DFT results

tetragonal BaVNiP2 in I-4m2 (+1.6% biaxial strain in the (110) plane, other dimensions held) was studied in SevenNet-0 (machine-learned potential) (remark: without LO-TO splitting), where its highest zone-center phonon frequency equals 309 cm-1.
tetragonal AlGaSe5 in I-4 was studied in r2SCAN+D3(BJ)-ATM, where its static dielectric constant equals 22.5.